Calculated properties

Q: What does rev-vdW-DF2 give for CCCH(O)O adsorbed on the Ir(100) surface?
A: The closest C(ads)–Ir(surf) contact is 1.99 Å, the closest O(ads)–Ir(surf) contact is 2.14 Å, the r_max(C–C), adsorbate-internal bonds is 1.53 Å, the d_C–H of the adsorbed species is 1.10 Å and the d_C–O of the adsorbed species is 1.43 Å.